DFT results

r2SCAN+U predicts that olivine MnPO₄ has a nearest neighbours (P–O) of 1.53 Å and a nearest neighbours (Mn–O) of 1.86 Å.
r2SCAN gives orthorhombic Rb₂TiO₃ (Cmce) a nearest neighbours (Ti–O) of 1.77 Å and a nearest neighbours (Rb–O) of 2.85 Å.
r2SCAN predicts that orthorhombic Ge(PO₄)F (Pnma) has a nearest neighbours (P–O) of 1.53 Å, a nearest neighbours (Ge–O) of 1.82 Å and a nearest neighbours (Ge–F) of 1.90 Å.
r2SCAN+U predicts that monoclinic Mn₂VO₃(PO₄) (Cm) has a nearest neighbours (P–O) of 1.53 Å, a nearest neighbours (V–O) of 1.70 Å and a nearest neighbours (Mn–O) of 2.07 Å.